Simulation summary

With PBE+D3(BJ), we obtain for Se (Pmma, #51) a density of electronic states g(E) within roughly 0.4 eV on either side of the Fermi level of 0.505 states/eV per atom.
Calculations on Cs1 O1 Rb1 (F-43m, #216) (-1.5% biaxial (001) strain at constant perpendicular cell length) with r²SCAN yield an E_strain of 3.292 meV atom⁻¹ and an avg. in-plane stress (+ = tension) of -1.179 GPa.
With PBEsol, we obtain for TiScAl2O6 (R3) a mass per unit volume of 4.189 g/cm³, a mean nearest-neighbour distance of 1.906 Å, a cell parameter a of 5.014 Å, a unit-cell edge length c of 13.26 Å and a mean distance d_avg of the 6 nearest atoms from the Ti site of 2.047 Å.
Calculations on Br6 Ce1 La1 (P-6, #174) (uniaxial strain ∥ [11-20]: +2%, transverse dimensions constant) with PBE yield a magnetic moment per atom of 0.12 μB/atom.
Calculations on Hf1 O6 Sc2 Sr1 (P4/mmm, #123) with HSEsol yield a computed VBM–CBM gap of 2.76 eV.
With r²SCAN, we obtain for Ge2 Si2 Ta1 Ti1 (F222, #22) (uniaxial [100] strain of -1.5%) a cell parameter a of 4.832 Å, a length of lattice vector b of 8.525 Å, a unit-cell edge length c of 8.697 Å, a mass per unit volume of 7.977 g/cm³, a mean nearest-neighbour distance of 2.568 Å and a shortest center-to-vertex distance in the Si coordination polyhedron of 2.547 Å.
With SevenNet-0 (machine-learned potential), we obtain for ordered In0.375Ga0.25Al0.375N (P3m1, #156) (uniaxial strain ∥ [11-20]: +2.4%, transverse dimensions constant) an E_strain of 5.975 meV atom⁻¹ and an applied uniaxial stress (σ > 0 for tension) of 6.078 GPa.
Calculations on Co2AsSb (Cm) with revPBE yield a density of electronic states g(E) within roughly 0.4 eV on either side of the Fermi level of 0.655 states/eV per atom.
Calculations on LaBi2 (Cmce) with LAK yield a volume per atom of 35.9 Å^3/atom.
With PBE+D3(BJ), we obtain for ordered MoS1.5Se0.5 (P3m1, #156) (uniaxial [1-100] strain of -0.5%) a volume per atom of 17.8 Å^3/atom.
With MACE-MPA-0 (machine-learned potential), we obtain for ordered ReS0.5Se1.5 (P3m1, #156) (remark: doubtful: it includes the strain energy of another functional's geometry) a formation energy per atom of -0.12 eV per atom.
With r²SCAN+rVV10, we obtain for a sheet of Sn2SSe3 (remark: doubtful) an ionization energy of 6.45 eV.
Calculations on RhCuAl2 (P4/mmm) with PBEsol yield a density of electronic states g(E) within roughly 0.2 eV on either side of the Fermi level of 0.293 states/eV per atom, a ⟨v_F⟩ of 7.180 10⁵ m/s, an arithmetic mean of the Voigt and Reuss shear moduli of 72.68 GPa, a polycrystalline Young's modulus (Hill) of 190.3 GPa, a C11 of 228.1 GPa and a C12 of 132.2 GPa.
With rev-vdW-DF2, we obtain for ordered W0.5Mo0.5Te2 (P-6m2, #187) a C33 of 46.66 GPa, a C44 of 20.88 GPa and a ν (Hill average) of 0.185.
Calculations on Cu (Cmcm, #63) with PBE+D3(BJ) (remark: doubtful: it includes the strain energy of another functional's geometry) yield an energy relative to the P63/mmc phase of 162.3 meV atom⁻¹.
With SevenNet-0+D3(BJ) (machine-learned potential), we obtain for Na1 S3 Sb1 (R3c, #161) (remark: without LO-TO splitting) a top zone-centre optical mode of 304 cm-1.